compound	space group	functional	result
CsLaSnH	Cmcm	the learned potential PET-MAD, at its own relaxed structure and not DFT's	MLIP-relaxed volume 32.06 Å3/atom; MLFF-predicted E_form after MLFF relaxation -0.528 eV/atom; ΔE_MLIP vs. competing phases (all phases MLIP-relaxed) 108 meV per atom
Ca3PtC	Pm-3m	the learned potential PET-MAD, at its own relaxed structure and not DFT's	MLIP-relaxed volume 23.02 Å3/atom; MLFF-predicted E_form after MLFF relaxation -0.117 eV/atom; ΔE_MLIP vs. competing phases (all phases MLIP-relaxed) 483 meV per atom
CaPt	Pm-3m	the learned potential PET-MAD, at its own relaxed structure and not DFT's	MLIP-relaxed volume 20.71 Å3/atom; MLFF-predicted E_form after MLFF relaxation -0.923 eV/atom; ΔE_MLIP vs. competing phases (all phases MLIP-relaxed) 39 meV per atom
Rh3In2Po2	R-3m	the learned potential PET-MAD, at its own relaxed structure and not DFT's	MLIP-relaxed volume 21.26 Å3/atom; MLFF-predicted E_form after MLFF relaxation -0.111 eV/atom